{"formula": "InGa3Al4N8", "sg": "P3m1", "case": "+2.25% uniaxial strain along [0001], other dimensions held", "xc": "DFT-HSE06", "mean nearest-neighbour distance [Å]": 1.933, "shortest Al nearest-neighbour distance [Å]": 1.889, "longest Al bond length in the first coordination shell [Å]": 1.932}
{"formula": "ordered Sn₂.₅Si₁.₅Pb", "sg": "Imm2", "case": "+0.5% (001) biaxial strain", "xc": "DFT-r2SCAN", "volume per atom [Å^3/atom]": 31.4}
{"formula": "Cs2TeO2F4", "sg": "I4/mmm", "xc": "DFT-r2SCAN", "mass density [g cm⁻³]": 4.289, "mean nearest-neighbour distance [Å]": 2.181, "length of lattice vector a [Å]": 6.266, "c [Å]": 9.889, "average distance from the Cs site to its 8 nearest neighbors [Å]": 3.267}
{"formula": "WMo₂Ni", "sg": "R3̄m", "xc": "r2SCAN-L", "computed energy gap [eV]": 0.00}
{"formula": "Pd3Si4", "sg": "C2/m", "case": "+3% biaxial strain in the (100) plane, other dimensions held", "xc": "DFT-r2SCAN", "density of states within about 0.2 eV of the Fermi energy [states/eV per atom]": 0.341, "avg. in-plane stress (+ = tension) [GPa]": 9.262}
{"formula": "K₂FeSe₂", "sg": "Ibam", "xc": "DFT-r2SCAN", "net magnetic moment μ [Bohr magnetons per atom]": 0.80}
{"formula": "LuOI", "sg": "P4/nmm", "xc": "rVV10", "elastic tensor component C33 [GPa]": 39.05, "elastic tensor component C44 [GPa]": 11.44, "ν (Hill average)": 0.251}
{"formula": "Ag₂CuIn₂", "sg": "C2/m", "case": "under biaxial strain of +3% in the (010) plane, other dimensions fixed", "xc": "WC", "density of states within about 0.2 eV of the Fermi energy [states/eV per atom]": 0.326}